Simulation summary

We ran HSE06+D3(BJ) on Zr₃Se₂ (space group I4/mmm, No. 139) and found that its density of states within about 0.4 eV of the Fermi level is 0.339 states/eV per atom. We ran PBEsol on Au4InPd7 (space group P-43m) and found that its density of states within about 0.4 eV of the Fermi level is 1.202 states/eV per atom and its highest zone-centre vibration of the computed cell is 199.1 cm⁻¹. We ran r2SCAN on Zr₈AgAuGa₂ (space group P422, No. 89) and found that its density of states within about 0.4 eV of the Fermi level is 1.082 states/eV per atom and its energy of mixing from Zr4AgGa and Zr4AuGa in the I422 structure is 0.189 meV/atom. We ran HISS on WMoAl₁₀ (space group P312, No. 149) and found that its density of states within about 0.4 eV of the Fermi level is 0.132 states/eV per atom. We ran HSE12s on SbN₂SeS (space group C2/m, No. 12) and found that its density of states within about 0.4 eV of the Fermi level is 0.299 states/eV per atom. When Co3RhSi8 (space group P422) is calculated with vdW-DF3-opt1, the density of states within about 0.4 eV of the Fermi level is 0.348 states/eV per atom and the energy of mixing from CoSi2 and RhSi2 in the I4/mcm structure is 18.51 meV/atom. We ran AM05 on Co₄HfZrGe₄ (space group Cmmm, No. 65) and found that its density of states within about 0.4 eV of the Fermi level is 0.727 states/eV per atom. When Ba₂Cd₂Cu₄ZnHg (space group C222, No. 21) is calculated with HSE06, the density of states within about 0.4 eV of the Fermi level is 0.453 states/eV per atom, the shear modulus (Hill average) is 13.52 GPa, the Young's modulus (Hill average) is 36.70 GPa, the highest zone-centre vibration of the computed cell is 149.1 cm⁻¹, the Poisson's ratio (Hill average) is 0.357 and the longitudinal speed of sound in a polycrystal is 2.900 km/s. When MnIn (space group Pm3̄m, No. 221) is calculated with r2SCAN (remark: not the ground state), the density of states within about 0.4 eV of the Fermi level is 0.584 states/eV per atom, the highest zone-centre vibration of the computed cell is 163.4 cm⁻¹ and the largest spin moment on one atom is 4.150 μB. We ran PBEsol on Ba₂HfTiRh₂P₄ (space group C222, No. 21) and found that its density of states within about 0.4 eV of the Fermi level is 0.442 states/eV per atom, its shear modulus (Hill average) is 33.78 GPa, its Young's modulus (Hill average) is 88.91 GPa, its highest zone-centre vibration of the computed cell is 369.7 cm⁻¹, its energy of mixing from BaTiRhP2 and BaHfRhP2 in the I-4m2 structure is 5.683 meV/atom and its Poisson's ratio (Hill average) is 0.316. When orthorhombic PdSn is calculated with r2SCAN, the density of states within about 0.4 eV of the Fermi level is 0.254 states/eV per atom. When HfTaGe (space group P4/nmm) is calculated with HSE06, the density of states within about 0.4 eV of the Fermi level is 0.301 states/eV per atom. We ran r2SCAN-L on Hf8Rh2AgAu (space group I4/mmm) (-3% biaxial strain in the (110) plane) and found that its density of states within about 0.4 eV of the Fermi level is 0.600 states/eV per atom, its energy relative to the unstrained cell is 25.57 meV/atom and its mean in-plane stress, positive in tension is -6.746 GPa. We ran PBEsol on La₂Fe₂Si₂C (space group C2/m, No. 12) and found that its density of states within about 0.4 eV of the Fermi level is 0.537 states/eV per atom and its highest zone-centre vibration of the computed cell is 826.8 cm⁻¹. When Zr₆SnSi (space group Pm3̄, No. 200) is calculated with MS-B86bl, the density of states within about 0.4 eV of the Fermi level is 1.214 states/eV per atom and the energy of mixing from Zr3Si and Zr3Sn in the Pm-3n structure is 14.93 meV/atom. When HfVB₄ (space group Pmma, No. 51) (2:2 superlattice) is calculated with WC, the density of states within about 0.4 eV of the Fermi level is 0.369 states/eV per atom.